Computed values

harmonic transition-state theory on optB88-vdW//rev-vdW-DF2 predicts that the elementary step SiCl(CH₃)₂* + * → Si(CH₃)₂* + Cl* on Mo(110) (remark: the same calculation in rev-vdW-DF2 missed its lab check on barriers; no saddle was found on the path; a reactant or product has no intact minimum) has a common logarithm of the rate constant of the back reaction in s⁻¹ per site, at 300 °C and unit coverages of 6.6.
LAK predicts that BaAuSn₃ (space group I4mm) (at the r2SCAN equilibrium geometry) has an average Fermi velocity of 10.7 ×10⁵ m/s.
B2GP-PLYP-D3(BJ)//ωB97X-D3(BJ) gives the gas-phase DEA pathway of Si(CF₃)Cl₃ with SiCl₃⁻ as the ionic fragment and CF₃ as the neutral fragment (remark: not checked against measurements) a thermodynamic threshold (T = 0 K) of 0.67 eV.
ωB97M-V//ωB97X-D3(BJ) gives the gas-phase dissociative electron attachment e⁻ + IrCp(OH2) → Ir(OH2)⁻ (as loosely held pieces) + Cp (remark: not checked against measurements; a ground state's spin is unsure) a thermodynamic threshold (T = 0 K) of 1.89 eV.
r2SCAN with HSE06 band edges gives a palladium-for-zirconium substitution (Pd_{Zr}) in tetragonal zirconium oxide (remark: less sure for a partly filled d or f shell; the host's gap may be too narrow) a charge-state transition level (3+/2+) referenced to the VBM of 0.76 eV, a charge-state transition level (3+/2+) under the CBM of 4.95 eV, a charge-state transition level (2+/0) referenced to the VBM of 1.66 eV, a charge-state transition level (2+/0) under the CBM of 4.05 eV, a charge-state transition level (0/2−) referenced to the VBM of 2.76 eV and a charge-state transition level (0/2−) under the CBM of 2.95 eV.
transition-state theory on optB88-vdW//r2SCAN+rVV10 predicts that the reaction Cu(hfac)2 → Cu(hfac)* + hfac* (Cu(hfac)2 = bis(hexafluoroacetylacetonato)copper) on Cu(111) (clean surface) (1.48 nm² slab cell, gas phase at 10 Pa) (remark: r2SCAN+rVV10 missed its lab check on sticking probabilities; a lower, reacted state exists) has a base-10 logarithm of the reverse rate coefficient in s⁻¹ at 250 °C of 10.4.
LAK with a full core hole on r2SCAN geometries predicts that an O atom (of a hydroxyl; neighbours Ga at 2.04 Å (which has 5 O), In at 2.28 Å (5 O), In at 2.34 Å (6 O); H at 0.979 Å; 0.98 Å from the defect) at interstitial H (charge +1; as a hydroxyl; nearest metals Ga at 2.5 Å, Zn at 2.6 Å, In at 2.7 Å, In at 2.9 Å and In at 3.1 Å) in amorphous In-Ga-Zn oxide (In:Ga:Zn = 3:1:1) (1 eV broadening, energy scale calibrated to ZnO's measured peak) (remark: such values missed their lab check; a learned potential made the glass) has a X-ray absorption onset E_onset at the O K edge (0.25 Mb criterion) of 533.62 eV, an O K-edge XAS centroid (528–548 eV) of 539.16 eV, a photon energy of the 1st of 2 absorption maxima at the oxygen K edge of 536.1 eV and an O K-edge photoabsorption peak location (no. 2 of 2) of 539.4 eV.
optB88-vdW//rev-vdW-DF2 predicts that the reaction CH3CH2CH2CH2* → CH3CH2CHCH2* + H* on Ru(10-11) (remark: the same calculation in rev-vdW-DF2 missed its lab check) has an Ea from the adsorbed reactant of 0.22 eV.
HSE06 (partly with r2SCAN force constants) + T-matrix and Boltzmann transport gives a cobalt-for-indium substitution (Co_{In}) in IGZO (space group R3m) (ordered supercell, charge state 0, isotropic average) (remark: the same calculation in r2SCAN missed its lab check; the real, disordered material conducts heat much less well) a threshold defect concentration (10% decrease in lattice thermal conductivity κ_lat, 300 K) of 1.6e+20 cm^-3.
r2SCAN+rVV10 predicts that the etch step (*Si)3SiF + HF(g) + NH3(g) → (*Si)2SiF2 + *SiH + NH3(g) (HF breaking the Si-Si back bond, with NH3 as the proton's relay) on Si(111):H with one H per top Si (1.15 nm² supercell) (remark: the saddle covers only a later part of the step) has a lower-bound estimate of the imaginary harmonic frequency at the transition state of 1140 cm-1.
r2SCAN+rVV10 gives the etch step (*Ge)(*GeH)(*Si)Si(OH) + HCl(g) → (*Ge)(*GeH)(*Si)SiCl + H2O(g) (HCl replacing OH) on Si₀.₅Ge₀.₅(100) with coadsorbed OH (on every dimer Si) and H (on every dimer Ge) in an alternating-side pattern along the row (Si site with initial bond lengths Si–O 1.66 Å, Si–Si 2.36 Å, Si–Ge 2.40 and 2.47 Å, cleavage of the 1.66 Å bond, 1.22 nm² surface cell) (remark: one random arrangement of the alloy) a zero-point vibrational energy (ZPVE) correction to the barrier height from the adsorbed state of 0.07 eV, a zero-point correction to the barrier measured from the separated reactants of 0.14 eV, a ΔZPE_ads (before reaction) of 0.06 eV and a zero-point correction ΔE_ZPE to the energy of reaction from isolated reactants to isolated products of 0.06 eV.
PBE0-D3(BJ)/SMD//B3LYP-D4 with no outer waters predicts that the aqueous conversion of [Bi(NO3)(H2O)7]²⁺ (square antiprismatic, singlet, ligand bound by 1 O) to [Bi(NO3)(H2O)6]²⁺ (dodecahedral, singlet, ligand bound by 2 O) (balanced by liquid water; ligand, in any protonation state: nitrate) (remark: not checked against measurements) has a ΔG°(25 °C) of -5.3 kJ/mol.
PBEsol gives tantalum trialuminide (space group I4/mmm) (D022 structure, in tension along [110], other stresses relaxed) (remark: not checked against measurements) an ε_eng at peak tensile stress of 17.5 %.
r2SCAN gives a Ga atom (bonded to 4 O at 1.85 to 1.88 Å) in amorphous In-Ga-Zn oxide (In:Ga:Zn = 2:2:1) (defect-free, quenched sample 2) (remark: such values missed their lab check; a learned potential made the glass) a ⁷¹Ga C_Q of 15.4 MHz and a quadrupolar asymmetry of 0.51.
detailed balance with unit sticking on optB88-vdW//rev-vdW-DF2 predicts that Al(CH₃)Cl₂ on the Al/Rh-terminated (110) surface of RhAl (remark: the same calculation in rev-vdW-DF2 missed its lab check on binding energies; some starts fell apart, so it may be short-lived) has a log10 of the rate constant for desorption in s⁻¹ at 200 °C of -1.6, a log10 of the rate constant for desorption in s⁻¹ at 300 °C of 1.5 and a log10 of the rate constant for desorption in s⁻¹ at 400 °C of 3.7.
PBEsol predicts that a calcium-for-gallium substitution (Ca_{Ga}) in gallium mononitride (net charge -1 e) has a smallest eigenvalue of the on-site force-constant matrix of Ca of 12.8 eV/Å², an on-site force constant of Ca along the intermediate principal axis of 15.1 eV/Å² and a largest eigenvalue of the on-site force-constant matrix of Ca of 15.1 eV/Å².
r2SCAN with HSE06 band edges + a polaron self-interaction correction gives an indium-for-niobium substitution (In_{Nb}) in zeta-niobia (remark: a charge may not be stable; such peaks were too low in GaN) a peak photon energy emitted if electron capture by the -1 charge state is radiative of 1.61 eV.
unimolecular rate theory on PBE0-D3(BJ) predicts that gaseous CH3C(CH2)NC(CH3)NCCH2 (10 Pa in 100 Pa of N2) (remark: the same calculation in ωB97M-V missed its lab check on main-group rates; faster routes may be missing) has an upper-limit log10 k_tot (k_tot in s⁻¹), single-step unimolecular dissociation, all channels, 100 °C of -14.1, an upper-limit log10 k_tot (k_tot in s⁻¹), single-step unimolecular dissociation, all channels, 200 °C of -6.9, an upper-limit log10 k_tot (k_tot in s⁻¹), single-step unimolecular dissociation, all channels, 300 °C of -2.3, an upper-limit log10 k_tot (k_tot in s⁻¹), single-step unimolecular dissociation, all channels, 400 °C of 1.0 and a temperature at which the maximum estimate of the total one-step unimolecular dissociation rate reaches 0.01 s⁻¹ of 305 °C.
r2SCAN ΔSCF on r2SCAN+rVV10 geometries gives a surface N atom (bonded to 2 H and Al, and to Ga of the adsorbate; accepting 2 H bonds from N, donating 2 H bonds to N; 0.1 Å above the adsorbate-free surface's top heavy atom) beside intact adsorbed GaMe3 on AlN(0001) surface with 3/4 of the topmost Al atoms terminated by NH₂ and the remaining 1/4 by NH₃ (adsorbate coverage of 1.00 per nm²) (remark: its lab check passed, but had no case like this; the slab has an unscreened polarization field; the slab's own field lowers the top's lines by roughly 0.55 eV against the substrate's) a N 1s core-level binding energy (CLBE, from the surface's pre-adsorption vacuum level, aligned to one measured peak) of 401.70 eV, a N 1s chemical shift referenced to the substrate's own N 1s line of 1.00 eV and an initial-state contribution to the N 1s core-level shift relative to the substrate peak of 0.47 eV.
B3LYP-D4/C-PCM with no outer waters gives [Pd(C₃H₄N₂)(OH)(H₂O)₂]+ in water (square planar, singlet, ligand bound by 1 ring N, protonated at ring N; ligand, in any protonation state: pyrazole) a Pd–N(ring) bond length of 1.994 angstrom, a Pd–OH distance of 1.971 angstrom, a shortest Pd–Ow bond distance of 2.090 angstrom and a longest Pd–O(H2O) bond of 2.109 angstrom.
r2SCAN with semicore states predicts that a Ga atom (bonded to 4 O at 1.82 to 1.84 Å) in amorphous In-Ga-Zn oxide (In:Ga:Zn = 1:1:2) (defect-free, quenched sample 4) (remark: such values missed their lab check; a learned potential made the glass; the sign means little, as η is near 1) has a ⁷¹Ga C_Q of 7.7 MHz.
HSEsol predicts that an yttrium-for-indium substitution (Y_{In}) in bixbyite indium sesquioxide (space group Ia-3) (lowest-energy structure taken separately for each charge) (remark: not checked against measurements) has a relaxation volume at charge +1, Fermi level at the top of the valence band of 5.9 Å³ and a defect relaxation volume in charge state +1 at EF = E_CBM of 11.5 Å³.
transition-state theory on r2SCAN+rVV10 predicts that one He atom on free-standing monolayer 1T-HfS2 with one S vacancy in the upper face (remark: not checked against measurements; rough, by a factor of ten or more; no tunnelling) has a log10 of the permeation rate per pore in s⁻¹ from the gas at 1 bar and 25 °C of -32.5, a common logarithm of the kinetic prefactor in s⁻¹ for transmission through one opening from gas at 1 bar and 25 °C of 5.9, a log10 of the permeation rate per pore in s⁻¹ from the gas at 1 bar and 400 °C of -10.7 and a common logarithm of the kinetic prefactor in s⁻¹ for transmission through one opening from gas at 1 bar and 400 °C of 6.3.
PBEsol (partly with r2SCAN force constants) + T-matrix and Boltzmann transport predicts that a tungsten-for-aluminum substitution (W_{Al}) in α-aluminium oxide (defects of charge +3 at 1×10²⁰ cm⁻³, no scattering by free electrons or holes, mean over crystal directions) (remark: the same calculation in r2SCAN missed its lab check on dopants that give free carriers) has a lattice thermal conductivity κL at 300 K in the mass-only approximation for defect scattering of 26.0 W m-1 K-1.